Simulation summary

Crystal  Space group  Method  Result
tetragonal C1 Fe1 O2 Sr1  No. 123  PBE  formation enthalpy -0.81 eV atom⁻¹
Pb4Sn2P2O13  Imm2  LDA  effective mass of electrons 0.24 m0
trigonal Hf1 Nb1 O9 Pb3 Zr1  No. 156  PBEsol  mass density 8.981 g/cm^3; mean nearest-neighbour distance 2.126 Å; lattice constant a 5.806 Å; c 7.145 Å; average of the 6 shortest interatomic distances from the Nb site 2.013 Å
hexagonal C2 Si1 W1  No. 186  AM05  electronic density of states near the Fermi level (within about 0.2 eV) 0.355 states/eV per atom